Calculated properties

formula & theory & remark & band offset VBM(film) − VBM(substrate) [eV] & band offset CBM(film) − CBM(substrate) [eV] \\
\hline
F-43m TiPtSn(110) on F-43m InP(110) & r2SCAN+rVV10 with HSE06 band edges & - & 1.19 & 1.01 \\
cubic CdS(110)/LaYO3(100) stack & r2SCAN+rVV10 with HSE06 band edges & - & 0.756 & -3.49 \\
LaOF(101)/CaH2(001) stack & r2SCAN+rVV10 with HSE06 band edges & - & -1.49 & 0.773 \\
Pnma BaCu2S2(101) on I4/mmm Pr2O2Te(101) & r2SCAN+rVV10 with HSE06 band edges & 4f levels left out & -0.0600 & -0.275 \\
ZnSe(110)/CaZrO3(010) stack, coincidence cell 4 & r2SCAN+rVV10 with HSE06 band edges & - & 2.52 & -0.775 \\
Mg2Ge(110)/RuSi(110) stack, coincidence cell 4 & r2SCAN+rVV10 with HSE06 band edges & - & -0.246 & -0.521 \\
Pm-3m PbTiO3(100) on P-4m2 HgCdTe2(001) [zincblende (100)] & r2SCAN+rVV10 with HSE06 band edges & - & -1.25 & 1.03 \\
Bi2Se3(0001)/ZrS3(001) stack & r2SCAN+rVV10 with HSE06 band edges & - & 0.830 & -0.915 \\
TiS2(0001)/BaSiO3(001) stack & r2SCAN+rVV10 with HSE06 band edges & - & 0.864 & -4.98 \\
R-3m RbLuSe2(10-14) on P4mm BaTiO3(210) & r2SCAN+rVV10 with HSE06 band edges & - & 2.06 & 1.43 \\
Bi2Te3(0001)/La3TaO7(110) stack & r2SCAN+rVV10 with HSE06 band edges & - & 0.694 & -3.97 \\
I-42m Cu2HgSiTe4(001) on Cmcm InBr(110), fit 2 & r2SCAN+rVV10 with HSE06 band edges & - & 0.0372 & -0.575 \\
SrZrN2(10-14)/PbTe(110) stack & r2SCAN+rVV10 with HSE06 band edges & - & 0.237 & 0.999 \\
LaSF(001)/AlP(100) stack, coincidence cell 2 & r2SCAN+rVV10 with HSE06 band edges & - & -1.83 & -1.75 \\
F-43m BeTe(110) on Pm-3m SrTiO3(110), fit 2 & r2SCAN+rVV10 with HSE06 band edges & - & 3.04 & 2.09 \\
PbS(100)/BaCu2S2(100) stack & r2SCAN+rVV10 with HSE06 band edges & - & 0.457 & -1.13 \\
P63mc GaN(10-10) on Fm-3m MgS(100) & r2SCAN+rVV10 with HSE06 band edges & - & -0.0988 & -0.734 \\
Rb2CaH4(001)/hexagonal MoTe2(0001) stack & r2SCAN+rVV10 with HSE06 band edges & - & -0.200 & 3.02 \\
LiZnP(110)/Pr2O2Te(103) stack & r2SCAN+rVV10 with HSE06 band edges & 4f levels left out & 0.419 & 0.0236 \\
Li3NbO4(100)/cubic GeTe(100) stack & r2SCAN+rVV10 with HSE06 band edges & - & -3.03 & 2.17 \\
TlBr(100)/MoSe2(0001) stack & r2SCAN+rVV10 with HSE06 band edges & - & 0.196 & 0.645 \\
Cu2CdGeSe4(001)/SrO(100) stack & r2SCAN+rVV10 with HSE06 band edges & - & 0.703 & -3.24 \\
AlInN2(100) [wurtzite (11-20)]/GaP(110) stack & r2SCAN+rVV10 with HSE06 band edges & - & -0.651 & -0.349 \\
SrBi2Ta2O9(110)/hexagonal MoS2(0001) stack & r2SCAN+rVV10 with HSE06 band edges & - & -1.43 & 0.862 \\